formula	symmetry	case	theory	remark	result
tungsten (W)	Pm-3n	He<sub>i</sub>, He at its preferred site, with 4 W in its coordination shell	r²SCAN	-	Bader charge of He -0.20 e; Bader volume of He 3.4 Å³
GaAs(110) surface without adsorbates	-	reaction AsH3(g) → AsH2* + H* (dissociative adsorption; AsH2 goes to the Ga atom and H to the N atom) at two bonded surface atoms (bare Ga and bare N), in-plane supercell area 1.35 nm²	transition-state theory on HSE06-D3(BJ)//r²SCAN+rVV10	r2SCAN+rVV10 missed its lab check on barriers	log10 of the rate of crossing the barrier in s⁻¹ (from the gas at 1 Torr, per free site, 400 °C) 1.9; log10 of the rate of crossing the barrier in s⁻¹ (from the gas at 1 Torr, per free site, 550 °C) 2.1; log10 of the rate of crossing the barrier in s⁻¹ (from the gas at 1 Torr, per free site, 700 °C) 2.3; log10 of the rate constant of crossing the barrier in s⁻¹ (from the adsorbed state, 400 °C) 6.2; log10 of the rate constant of crossing the barrier in s⁻¹ (from the adsorbed state, 550 °C) 7.4; log10 of the rate constant of crossing the barrier in s⁻¹ (from the adsorbed state, 700 °C) 8.3
rock-salt MgO with 2 Sc in place of Mg and 2 N in place of O in a 16 f.u. cell	-	lowest arrangement found, stress-free, space group Fmmm, pseudocubic axes a ≤ b ≤ c, single domain at 0 K and fixed strain	LDA	the same calculation in r2SCAN+rVV10 missed its lab check; r2SCAN+rVV10 misses the rise in permittivity seen in real (Be,Mg)O films	mean static permittivity 11.9; static permittivity along a 11.3; static permittivity along b 12.2; static permittivity along c 12.2
Y on a Hf site at the (110) twin boundary of monoclinic HfO<sub>2</sub>	-	solute on the Hf sublattice 3.6 Å from the boundary plane, charge state -1, coverage one atom per 1.15 nm²	r²SCAN	not checked against measurements; no finite-size charge correction	segregation energy from a substitutional site in bulk HfO2 (negative if bound) -0.14 eV
α-cristobalite SiO<sub>2</sub>(101) with 4.9 ≡Si-OH per nm² (one OH per surface Si bearing it)	-	etch step (*O)3SiF + HF(g) + NH3(g) → (*O)2SiF2 + *OH + NH3(g) (HF breaking the Si-O back bond, with NH3 as the proton's relay), 1.63 nm² slab cell	HSE06-D3(BJ)//r²SCAN+rVV10	not checked against measurements	reaction energy (from the separated reactants to the separated products) 0.19 eV; reaction energy (from the separated reactants to the separated products, at the best site found) -0.32 eV; reaction energy (from the separated reactants to the adsorbed products, before desorption) -0.43 eV
silicon carbodiimide nitride (Si<sub>2</sub>CN<sub>4</sub>)	Aea2	Pb<sub>C</sub>	r²SCAN with HSE06 band edges	spin-orbit coupling matters here, and is left out; a charge may not be stable; an unsure finite-size correction; the carriers may be the host's own; the host's gap may be too narrow	transition level above valence band (-2/-3) 5.68 eV; transition level below conduction band (-2/-3) 0.09 eV
w-Al<sub>0.67</sub>Sc<sub>0.33</sub>N(0001) capacitor (Mo(110) electrodes, shorted, V = 0)	-	8 cation planes thick, ordered alloy with zigzag chains of the rarer cation, bcc Mo strained to fit the film, abrupt single-domain model, with Sc in place of all the outermost cations at its top interface, polarized toward the top interface	r²SCAN+rVV10	not checked against measurements	out-of-plane zero-field polarization of the structure in the film's middle (counted from the layered hexagonal structure) 112.2 μC/cm²; electric displacement field in the film's middle 115.9 μC/cm²; out-of-plane strain in the film's middle (relative to the bulk at the same in-plane lattice) 0.8 %; mean out-of-plane polar cation-anion offset in the bulk 0.50 Å
the aqueous cleavage of the Sc-O bond of ScF2(H2O)-OSc(OH)2(H2O) (a cluster model of Sc2O3) by H2O2 (keeping its O-O bond)	-	3 further explicit waters, etchant at 1 mol/L, an alternative to the lowest path found, a path on which the metal first binds the new group	ωB97M-V/C-PCM//B3LYP-D4	this method missed its lab check; the metal has fewer neighbors than in many solids, so may react far more easily than its film; the metal may hold too few waters; ωB97M-V's barriers on metals are below measured ones; forms with a further bridge, which can be much lower, were left out	Gibbs energy barrier at 25 °C (largest rise from the reactants or any minimum reached first) 50.9 kJ/mol
Si(100)-(2×1) with every dimer capped by one OH and one H, the OH groups aligned on one side of the row	-	C atom (in a molecule with no bond to the surface; bonded to N and 2 C; C-N 1.37 Å, C-C 1.40 to 1.41 Å) of intact adsorbed benzotriazole, at a coverage of 0.85/nm²	r²SCAN ΔSCF on r²SCAN+rVV10 geometries	its lab check passed, but had no case like this; the surface is metastable, as it has a lower form	core-level C 1s binding energy (from the vacuum level of the adsorbate-free surface, calibrated to one measured line) 290.74 eV
(0001) surface of β-Si<sub>3</sub>N<sub>4</sub> terminated by NH<sub>2</sub> (6.0 nm⁻²) and NH (6.0 nm⁻²)	-	etch step (*N)2SiF2 + HCl(g) + H2O(g) → (*N)SiClF2 + *NH + H2O(g) (HCl breaking the Si-N back bond, with H2O as the proton's relay; once the site has reacted with 1 HF; the site also has a dative bond to *NH2), A<sub>cell</sub> = 1.50 nm²	r²SCAN+rVV10	-	highest occupied level of the slab (before the step, relative to vacuum) -4.59 eV; lowest unoccupied level of the slab (before the step, relative to vacuum) -0.72 eV; highest occupied level of the slab (after the step, with any gaseous product gone, relative to vacuum) -5.19 eV; lowest unoccupied level of the slab (after the step, with any gaseous product gone, relative to vacuum) -0.98 eV
gas-phase dissociation CrCpF⁻ → CrCp + F⁻	-	-	ωB97M-V//ωB97X-D3(BJ)	not checked against measurements	dissociation energy at 0 K 3.15 eV
cubic yttrium oxide	-	Si<sub>Y</sub>-Ge<sub>Y</sub> pair, charge +2, C1 symmetry, local vibrational mode: the 4th highest of 4 found about its light atoms	r²SCAN	-	share of the mode's kinetic energy (on an O 1.69 Å from the defect's Si, the highest in share of 3 such) 0.32; share of the mode's kinetic energy (on an O 1.69 Å from the defect's Si, the 2nd highest in share of 3 such) 0.31; share of the mode's kinetic energy (on the defect's Si) 0.13; share of the mode's kinetic energy (on an O 1.69 Å from the defect's Si, the 3rd highest in share of 3 such) 0.08; share of the mode's kinetic energy (on an O 1.66 Å from the defect's Si) 0.07; share of the mode's kinetic energy (on a nearby O) 0.03